Ru(0001) (clean surface), reaction Co(CO)3(NO) → Co(CO)3* + NO* at a full inhibitor layer of (dimethylamino)trimethylsilane (bound by SiMe3(NMe2) → SiC5H14N* + ½ H2; 1.9 per nm²), lateral cell area 1.57 nm², under 10 Pa of gas by transition-state theory on optB88-vdW//r2SCAN+rVV10 (remark: not checked against measurements; from a constrained structure, not a true saddle; the inhibitors move aside, over an unknown barrier; the rate leaves out the wait in a deeper state, so may be far too fast; the top may be a constrained point on the way into the layer; with estimated vibrations) => log10 of the surface reaction rate constant relative to the adsorbed state, k in s⁻¹, T = 250 °C 5.2
a-HfO2 (6.7 OH/nm²), HfCl4 adsorbed on a full inhibitor layer of pivalic acid (bound by tBuCOOH + OH* → C5H9O2* + H2O; 3.3 per nm²), lateral cell area 1.19 nm², under 10 Pa of gas by transition-state theory on r2SCAN+rVV10 (remark: not checked against measurements; it binds more strongly between the inhibitors; one patch of a glass that a learned potential made; rates may be too high at low temperature; with estimated vibrations) => log10 θeq of the intact molecule at 250 °C, neglecting reactions -9.1
clean (100) surface of TiN, reaction Mo(CO)6 → Mo(CO)5* + CO* at a full inhibitor layer of iodoethane (bound by EtI → C2H5* + I*; 1.7 per nm²), less one molecule per cell,, lateral cell area 1.78 nm², under 10 Pa of gas by transition-state theory on rev-vdW-DF2//r2SCAN+rVV10 (remark: not checked against measurements; from a constrained structure, not a true saddle; its electronic state is in doubt; the product can fall back, so it assumes a further step that takes 1 s; with estimated vibrations) => log10 of the net rate per site in s⁻¹ at 150 °C, for this reaction in the absence of competing ones -6.6, log10 of the net rate per site in s⁻¹ at 250 °C, for this reaction in the absence of competing ones -8.3, log10 of the net rate per site in s⁻¹ at 350 °C, for this reaction in the absence of competing ones -9.5
methylated amorphous SiO2 (a model of SiOCH), with 2.8 Si-CH3 and 1.4 OH per nm², reaction CCTBA → Co2(CO)5(C6H10)* + CO (CCTBA = dicobalt hexacarbonyl tert-butylacetylene), 1.45 nm² cell, gas at 10 Pa by transition-state theory on ωB97M-V//r2SCAN+rVV10 (remark: r2SCAN+rVV10 missed its lab check on sticking probabilities; from a constrained structure, not a true saddle; its electronic state is in doubt; one patch of a glass that a learned potential made; the slab may have a lower form; with estimated vibrations) => log10 of the net rate per site in s⁻¹ at 150 °C, for this reaction in the absence of competing ones -10.1, log10 of the net rate per site in s⁻¹ at 250 °C, for this reaction in the absence of competing ones -8.8, log10 of the net rate per site in s⁻¹ at 350 °C, for this reaction in the absence of competing ones -7.9, log10 of the net rate per site in s⁻¹ at 450 °C, for this reaction in the absence of competing ones -7.2
W(110) (clean surface), reaction WF6 → WF5* + F* at a full inhibitor layer of aniline (bound by aniline → C6H6N* + ½ H2; 2.7 per nm²), lateral cell area 1.48 nm², under 10 Pa of gas by transition-state theory on rev-vdW-DF2//r2SCAN+rVV10 (remark: not checked against measurements; from a constrained structure, not a true saddle; the adsorbed precursor is ionized, so this holds only at about one per cell; the inhibitors move aside, over an unknown barrier; the product can fall back, so it assumes a further step that takes 1 s; the top may be a constrained point on the way into the layer; with estimated vibrations) => log10 of the net rate per site in s⁻¹ at 250 °C, for this reaction in the absence of competing ones -6.8, log10 of the net rate per site in s⁻¹ at 400 °C, for this reaction in the absence of competing ones -8.2, log10 of the net rate per site in s⁻¹ at 550 °C, for this reaction in the absence of competing ones -9.0
NH2/NH-terminated amorphous Si3N4 (4.3 NH2/nm², 4.3 NH/nm²), HfCl4 adsorbed on a full inhibitor layer of (3-aminopropyl)triethoxysilane (bound by APTES → SiC9H22NO3* + H*; 1.7 per nm²), in-plane cell area 1.16 nm² by r2SCAN+rVV10 (remark: one patch of a glass that a learned potential made; the reference layer relaxed to a lower form; the slab has a lower form) => shortest distance from the molecule's Cl to the surface's H 2.27 Å, shortest distance from the molecule's Hf to the surface's N 2.34 Å, Δz of the precursor's Hf from the undisturbed layer's top heavy atom, positive above it -4.8 Å, net QTAIM (Bader) charge of the adsorbed species -0.15 e
bare Mo(110), MoCl5 adsorbed on a full inhibitor layer of octylphosphonic acid (bound by OctPO3H2 → PC8H18O3* + ½ H2; 5.9 per nm²), 1.54 nm² cell by rev-vdW-DF2//r2SCAN+rVV10 (remark: not checked against measurements; the adsorbed precursor is ionized, so this holds only at about one per cell) => non-dissociative adsorption energy (negative if bound) -1.05 eV
Cu(111) (clean surface), reaction SiH3(NSi2H6) → SiH3* + NSi2H6* at a full inhibitor layer of aniline (bound by aniline → C6H6N* + ½ H2; 5.4 per nm²), lateral cell area 1.48 nm², under 10 Pa of gas by transition-state theory on rev-vdW-DF2//r2SCAN+rVV10 (remark: not checked against measurements; from a constrained structure, not a true saddle; the final products' energy is unknown; the top may be a constrained point on the way into the layer; with estimated vibrations) => log10 of the net rate per site in s⁻¹ at 150 °C, for this reaction in the absence of competing ones -59.9, log10 of the net rate per site in s⁻¹ at 250 °C, for this reaction in the absence of competing ones -48.5, log10 of the net rate per site in s⁻¹ at 350 °C, for this reaction in the absence of competing ones -40.7